DFT results

GeSe, isolated sheet, +0.75% biaxial strain in its plane; PBEsol; lowest ω_opt(Γ) (< 0 if imaginary) 71.34 cm^-1
Se4SnTa [P-3m1, trigonal]; LDA; average volume per atom 23 A^3/atom
ordered Mg0.6Cd0.4O [Immm, orthorhombic]; LDA; mh* (harmonic average over directions) 1.461 m_e
ordered Mg2Ge0.5Si0.5O4 [F-43m, cubic]; SCAN; average electron effective mass 0.38 m_e
Co2Pt3Rh [P4/mmm, tetragonal], +1% uniaxial strain along [100]; PBE; average volume per atom 14 A^3/atom
Nb5Si3 [P63/mcm], at 2 GPa; optB88-vdW; electronic DOS in a window of about ±0.4 eV centered on the Fermi energy 0.703 states/eV per atom
CoCu3 [Pmmm, orthorhombic]; RPBE (remark: doubtful: it includes the strain energy of another functional's geometry); E_form 0.2 eV per atom
MoReSe4, isolated sheet; PET-MAD-S 1.6 (machine-learned potential); E_form -0.5 eV per atom
ordered Mg0.2Cd0.4Zn0.4S [R3m, rhombohedral]; PBE+D3(BJ); average electron effective mass 0.16 m_e
HfLa4O12Zr2 [R-3, rhombohedral], +2% uniaxial strain along [11-20]; PBEsol; c 26.19 Å; ρ 7.163 g/cm^3; average nearest-neighbor distance 2.135 Å; shortest O nearest-neighbour distance 2.044 Å; maximum first-shell bond length around oxygen 2.457 Å; average Poisson strain -0.643 %
Al2AsSb [P-4m2]; PBEsol; E_form -0.2 eV per atom
TaSnTe4, sheet; PBE; workfunction 5.0 eV
BeAl [P-6m2], at 6 GPa; LDA; lattice constant a 2.638 Å; c 3.885 Å; ρ 2.553 g/cm^3; average nearest-neighbor distance 2.469 Å; shortest Be nearest-neighbour distance 2.469 Å; maximum first-shell bond length around beryllium 2.638 Å
TaVO5 [Cm]; AM05; mh* (harmonic average over directions) 2.212 m_e
O3Os [Pm-3m, cubic]; LDA; compression modulus 270 GPa
AlCo2Ti [P4/mmm, tetragonal]; LDA; average volume per atom 12 A^3/atom
Fe4IrPb7 [Cm, monoclinic]; PBE; calculated gap between occupied and unoccupied bands at the sampled k-points (may overestimate the band gap, reported as 0 below 0.1 eV) 0.00 eV
α-Sn; r2SCAN; total DOS at the Fermi energy 0.011 states/eV per atom
ordered Sn0.2Si0.8C [P3m1, trigonal], -3.6% biaxial strain in the (0001) plane; GFN1-xTB (tight binding) (remark: without LO-TO splitting); highest-frequency Γ mode without LO–TO splitting 905 cm^-1
O4ScTa [C2/c, monoclinic]; PBEsol (remark: doubtful: it includes the strain energy of another functional's geometry); E_form -3.2 eV per atom
ordered YGaAl0.5In0.5N3 [P1, triclinic], +0.8% biaxial strain in the (001) plane; PET-MAD-S 1.6+D3(BJ) (machine-learned potential); average volume per atom 14 A^3/atom
chalcopyrite-type Sb2SnZn, +1.6% uniaxial strain along [001]; BLYP+D3 (remark: doubtful: the differences between the cells may be largely numerical noise or rounding); lowest ω_opt(Γ) (< 0 if imaginary) 45.72 cm^-1
Cu3GaIn2O6 [C2/m, monoclinic]; PBEsol; E_form -1.2 eV per atom
InSbSeTe2, isolated sheet; RPBE+D3 (remark: doubtful); valence band maximum below the vacuum level 4.8 eV